Task: estimate the PET-OMAD-S (machine-learned potential) result for the point defect V_{Ag} (q = 0) in AgPt7 (#225) (32-atom host supercell, Pt-rich regime).
Answer: defect formation energy 0.59 eV

Q: What does DFT-HSE06 give for the point defect Ni_{Cu} in Cu4InSc (#216) (substituted fraction x = 1/16)?
A: The substitution energy is 0.10 eV.

Q: What does PET-MAD-S 1.6 (machine-learned potential) give for AgAu2CaIn3Y2 (#44)?
A: The bulk modulus is 68 GPa.

Task: estimate the PET-MAD-S 1.6 (machine-learned potential) result for Cl2F2Fr2Hg (#139).
Answer: energy of formation -2.08 eV/atom

Q: What does DFT-PBEsol give for AuFeZn(101) (#129) (d_slab = 11.3 Å)?
A: The net moment is 0.78 μB/atom.

When V (bcc, Im-3m) is measured, the mean surface energy is 2.5 J/m².
Task: estimate the MEAM (force field) result for a (11-20) slab of V (vanadium metal) (#229) (d_slab = 10.7 Å).
Answer: surface energy 2.61 J/m2

Q: What does r2SCAN+rVV10 give for Cs2Mn3Te4 (#72) (remark: not the ground state)?
A: The largest spin moment on one atom is 4.588 μB.

Task: estimate the DFT-PBEsol result for Cd7HgS6Se2 (#156).
Answer: theoretical widest gap near the Fermi level 0.224 eV and theoretical gap between filled and empty levels 0.224 eV

Task: estimate the DFT-HSE06 result for Te3TiZr(010) (#11) (d_slab = 7.6 Å).
Answer: theoretical smallest direct gap 0.529 eV

Q: What does DFT-HSE06 give for the point defect W_{Mo} in CoMo2RuTa4 (#166) (substituted fraction x = 1/8)?
A: The substitution energy is 0.37 eV.

Q: What does rev-vdW-DF2 give for a two-dimensional structure of ordered W0.5Mo0.5O3 (#6) (number of layers: 1) (remark: doubtful)?
A: The electron affinity is 7.84 eV.

Task: estimate the DFT-r2SCAN result for PtSi2Zr(001) (#63) (d_slab = 3.9 Å).
Answer: density of states within about 0.2 eV of the Fermi level 0.503 states/eV per atom

Q: What does SG4 give for the point defect Zn_{i} (q = 0) in Sr4Zn (#139) (simulation box of 25 atoms)?
A: The density of states within about 0.4 eV of the Fermi level is 1.088 states/eV per atom.

Q: What does PBEsol+SOC give for Fe3Mn5Nb8 (#221)?
A: The density of states within about 0.4 eV of the Fermi level is 0.803 states/eV per atom, the largest spin moment on one atom is 1.092 μB and the largest orbital moment on one atom, in size is 0.031 μB.

Q: What does HSEsol give for AlTi3V2 (#65)?
A: The volume is 14.9 Å³/atom.

Q: What does DFT-HSE06 give for Au2Ca5Sn (#69)?
A: The density of states within about 0.4 eV of the Fermi level is 0.472 states/eV per atom.

Q: What does DFT-r2SCAN give for the point defect V_{B} (q = 0) (site 2 of 6) in AsB8N3P4 (#25) (simulation box of 64 atoms)?
A: The largest shift of a host atom is 0.275 Å.

Q: What does vdW-DF-C09 give for AlLa2Pd6(0001) (#166) (d_slab = 11.6 Å)?
A: The density of states within about 0.2 eV of the Fermi level is 0.339 states/eV per atom.

Task: estimate the vdW-DF-C09 result for GeNi3Rh4(100) (#139) (d_slab = 7.6 Å).
Answer: work function 4.94 eV

In the lab, HgS (phase not stated) shows an ionisation energy of 5.9 eV (photoelectric threshold).
Task: estimate the HSEsol result for a (100) slab of HgS (mercury(II) sulfide) (#31) (d_slab = 9.6 Å).
Answer: ionization energy 6.00 eV

Q: What does DFT-PBEsol give for Na2CdBrCl3 (Amm2)?
A: The volume is 25.5 Å³/atom.

Q: What does rMS-RPBEl give for the point defect Ag_{i} (q = 0) in AgF6KZr (#149) (27-atom host supercell, chemical potentials taken from the elemental phases) (remark: doubtful: it includes the strain energy of another functional's geometry)?
A: The defect formation energy is 2.62 eV.

Q: What does DFT-HSE06 give for AlInN4ScY (#10)?
A: The mean distance from Sc to its 6 nearest neighbours is 2.231 Å and the mean distance from Al to its 6 nearest neighbours is 2.161 Å.

Q: What does r2SCAN+D3(BJ)-ATM give for a two-dimensional structure of Ga2In2Se3Te (#6) (number of layers: 1)?
A: The theoretical smallest direct gap is 1.922 eV.

Q: What does SG4 give for Se3SiY4(100) (#139) (d_slab = 11.4 Å)?
A: The density of states within about 0.2 eV of the Fermi level is 0.321 states/eV per atom.

Q: What does HSE06+D3(BJ) give for the point defect I_{S} (site 3 of 3) in Hf2PtS6 (#164) (substituted fraction x = 1/24) (remark: doubtful)?
A: The net spin moment of the cell is 0.500 μB and the largest spin moment on one atom is 0.045 μB.

Task: estimate the PET-MAD-S 1.6 (machine-learned potential) result for ordered Cd0.6Zn0.4Te(100) (#119) (d_slab = 6.7 Å).
Answer: surface energy 0.34 J/m2

Q: What does DFT-r2SCAN give for Ca2N2Rh(001) (#139) (d_slab = 18.4 Å)?
A: The surface energy is 0.89 J/m2.

Task: estimate the vdW-DF2 result for the point defect V_{Ga} (q = 0) (next to 5 Ga, 2 La and 5 Zn) in Ga7LaZn5 (#5) (26-atom host supercell, chemical potentials taken from the elemental phases) (remark: doubtful: it includes the strain energy of another functional's geometry).
Answer: defect formation energy -1.33 eV

Q: What does r2SCAN+D3(BJ)-ATM+SOC give for CdLaPd(10-10) (#189) (d_slab = 13.2 Å)?
A: The theoretical band gap is 0.00 eV.

Q: What does r2SCAN+rVV10 give for the point defect Sb_{Bi} (site 1 of 2) in Bi2GeMnS6 (#146) (substituted fraction x = 1/6) (remark: not the ground state; doubtful: it includes the strain energy of another functional's geometry)?
A: The substitution energy is -0.44 eV.

Q: What does DFT-HSE06 give for Nb2S(100) (#12) (d_slab = 20.4 Å)?
A: The theoretical band gap is 0.00 eV.